amorphous In-Ga-Zn oxide (In:Ga:Zn = 3:2:1), O atom (bonded to 2 In, 1 Ga and 1 Zn; 3.74 Å from the defect) at interstitial H (charge -1; as a hydroxyl; nearest metals Zn at 2.3 Å, In at 2.5 Å, Ga at 2.6 Å, In at 2.8 Å and In at 3.4 Å) | r2SCAN (remark: not checked against measurements; a learned potential made the glass; it may ionize in a larger cell; metals trap two of the electrons, and in HSE06 such forms are almost never as stable as charge +1; without the cell's charged background, about 0.2 eV higher per unit of positive charge; with the core hole its sign may differ) | initial-state O 1s binding-energy shift (relative to its element's mean in the defect-free film): -0.04 eV | initial-state O 1s binding-energy shift (relative to the same atom without the defect): 0.34 eV
a-InGaZnO$_{4}$ (cooling rate 270 K/ps), O atom (bonded to 1 In and 3 Zn; 3.32 Å from the defect) at an O vacancy (charge 0; the missing O was bonded to 1 In, 1 Ga and 2 Zn; nearest metals Ga at 1.5 Å, In at 1.9 Å, Zn at 2.2 Å, Zn at 2.5 Å and In at 3.5 Å) | r2SCAN (remark: not checked against measurements; a learned potential made the glass; with the core hole its sign may differ) | initial-state O 1s binding-energy shift (relative to its element's mean in the defect-free film): -0.17 eV | initial-state O 1s binding-energy shift (relative to the same atom without the defect): 0.03 eV
non-crystalline Ga-Zn oxide of metal composition Ga:Zn = 1:5, O atom (bonded to 4 Zn; 3.33 Å from the defect) at interstitial H (charge +1; as a hydroxyl; nearest metals Zn at 2.3 Å, Zn at 2.4 Å, Zn at 2.5 Å, Zn at 2.7 Å and Zn at 3.0 Å) | r2SCAN (remark: not checked against measurements; a learned potential made the glass; without the cell's charged background, about 0.2 eV higher per unit of positive charge; with the core hole its sign may differ) | initial-state O 1s binding-energy shift (relative to its element's mean in the defect-free film): -0.06 eV | initial-state O 1s binding-energy shift (relative to the same atom without the defect): 0.08 eV
In-Ga-Zn oxide (amorphous, 2:1:3 metal atomic ratio), O atom (bonded to 1 In and 3 Zn; 3.35 Å from the defect) at interstitial H (charge +1; as a hydroxyl; nearest metals Zn at 2.3 Å, In at 2.3 Å, Zn at 2.4 Å, Ga at 2.7 Å and Zn at 3.0 Å) | r2SCAN (remark: not checked against measurements; a learned potential made the glass; without the cell's charged background, about 0.2 eV higher per unit of positive charge; with the core hole its sign may differ) | initial-state O 1s binding-energy shift (relative to its element's mean in the defect-free film): 0.13 eV | initial-state O 1s binding-energy shift (relative to the same atom without the defect): 0.14 eV
In-Ga-Zn oxide (amorphous, 1:3:6 metal atomic ratio), O atom (bonded to 1 Ga and 3 Zn; 2.83 Å from the defect) at interstitial H (charge -1; as H on metal; nearest metals Zn at 1.6 Å, Zn at 1.6 Å, In at 2.7 Å, Zn at 3.1 Å and Zn at 3.2 Å) | r2SCAN (remark: not checked against measurements; a learned potential made the glass; usually not the lowest form at this charge; includes a lasting rearrangement of the glass; without the cell's charged background, about 0.2 eV higher per unit of positive charge; with the core hole its sign may differ) | initial-state O 1s binding-energy shift (relative to its element's mean in the defect-free film): 0.60 eV | initial-state O 1s binding-energy shift (relative to the same atom without the defect): 0.10 eV
In-Ga-Zn oxide (amorphous, 1:4:1 metal atomic ratio), O atom (bonded to 2 In and 1 Ga; 2.97 Å from the defect) at interstitial H (charge +1; as a hydroxyl; nearest metals In at 2.5 Å, In at 2.7 Å, Ga at 3.0 Å, In at 3.2 Å and In at 3.3 Å) | r2SCAN (remark: not checked against measurements; a learned potential made the glass; without the cell's charged background, about 0.2 eV higher per unit of positive charge; with the core hole its sign may differ) | initial-state O 1s binding-energy shift (relative to its element's mean in the defect-free film): -0.68 eV | initial-state O 1s binding-energy shift (relative to the same atom without the defect): -0.02 eV
In-Ga-Zn oxide (amorphous, 2:2:1 metal atomic ratio), O atom (bonded to 4 In; 3.04 Å from the defect) at interstitial H (charge -1; as H on metal; nearest metals Zn at 1.9 Å, In at 1.9 Å, In at 2.1 Å, In at 3.2 Å and In at 3.3 Å) | r2SCAN (remark: not checked against measurements; a learned potential made the glass; usually not the lowest form at this charge; without the cell's charged background, about 0.2 eV higher per unit of positive charge; with the core hole its sign may differ) | initial-state O 1s binding-energy shift (relative to its element's mean in the defect-free film): 0.33 eV | initial-state O 1s binding-energy shift (relative to the same atom without the defect): 0.04 eV
non-crystalline In-Zn oxide of metal composition In:Zn = 1:3, O atom (bonded to 2 In and 1 Zn; 2.63 Å from the defect) at an O vacancy (charge +2; the missing O was bonded to 2 In and 2 Zn; nearest metals In at 2.2 Å, Zn at 2.5 Å, Zn at 2.5 Å, In at 2.7 Å and In at 3.2 Å) | r2SCAN (remark: not checked against measurements; a learned potential made the glass; without the cell's charged background, about 0.2 eV higher per unit of positive charge; with the core hole its sign may differ) | initial-state O 1s binding-energy shift (relative to its element's mean in the defect-free film): 0.06 eV | initial-state O 1s binding-energy shift (relative to the same atom without the defect): 0.24 eV
amorphous In-Ga-Zn oxide (In:Ga:Zn = 2:1:2), O atom (bonded to 1 In, 1 Ga and 1 Zn; 3.54 Å from the defect) at interstitial H (charge -1; as a hydroxyl; nearest metals Zn at 2.6 Å, In at 2.7 Å, In at 2.7 Å, Zn at 2.9 Å and In at 2.9 Å) | r2SCAN (remark: not checked against measurements; a learned potential made the glass; it may ionize in a larger cell; metals trap two of the electrons, and in HSE06 such forms are almost never as stable as charge +1; without the cell's charged background, about 0.2 eV higher per unit of positive charge; with the core hole its sign may differ) | initial-state O 1s binding-energy shift (relative to its element's mean in the defect-free film): -0.17 eV | initial-state O 1s binding-energy shift (relative to the same atom without the defect): -0.09 eV
amorphous In-Zn oxide (In:Zn = 2:1), O atom (bonded to 2 In and 1 Zn; 3.89 Å from the defect) at interstitial H (charge +1; as a hydroxyl; nearest metals In at 2.6 Å, Zn at 2.6 Å, In at 2.7 Å, In at 3.1 Å and In at 3.2 Å) | r2SCAN (remark: not checked against measurements; a learned potential made the glass; includes a lasting rearrangement of the glass; without the cell's charged background, about 0.2 eV higher per unit of positive charge; with the core hole its sign may differ) | initial-state O 1s binding-energy shift (relative to its element's mean in the defect-free film): 0.25 eV | initial-state O 1s binding-energy shift (relative to the same atom without the defect): 0.10 eV
In-Ga-Zn oxide (amorphous, 5:1:6 metal atomic ratio), O atom (neighbours In at 2.05 Å (which has 5 O), In at 2.15 Å (5 O), In at 2.31 Å (6 O), In at 2.54 Å (6 O); 2.59 Å from the defect) at an O vacancy (charge +2; the missing O was bonded to 3 In and 1 Zn; nearest metals In at 2.4 Å, In at 2.5 Å, Zn at 2.7 Å, In at 2.9 Å and Zn at 3.1 Å) | r2SCAN (remark: not checked against measurements; a learned potential made the glass; without the cell's charged background, about 0.2 eV higher per unit of positive charge; with the core hole its sign may differ) | initial-state O 1s binding-energy shift (relative to its element's mean in the defect-free film): 0.71 eV | initial-state O 1s binding-energy shift (relative to the same atom without the defect): 0.54 eV
In-Ga-Zn oxide (amorphous, 1:1:2 metal atomic ratio), O atom (bonded to 2 In, 1 Ga and 1 Zn; 2.99 Å from the defect) at an O vacancy (charge +2; the missing O was bonded to 1 In, 1 Ga and 2 Zn; nearest metals Zn at 2.4 Å, Zn at 2.4 Å, Ga at 2.6 Å, Zn at 3.3 Å and Ga at 3.4 Å) | r2SCAN (remark: not checked against measurements; a learned potential made the glass; includes a lasting rearrangement of the glass; without the cell's charged background, about 0.2 eV higher per unit of positive charge; with the core hole its sign may differ) | initial-state O 1s binding-energy shift (relative to its element's mean in the defect-free film): 0.04 eV | initial-state O 1s binding-energy shift (relative to the same atom without the defect): -0.25 eV